First-principles data

Calculations on V2NiCu (P4/mmm) with vdW-DF-cx yield an average DOS within approximately ±0.2 eV of the Fermi level of 0.977 states/eV per atom and an average band velocity magnitude at EF of 3.351 10⁵ m/s.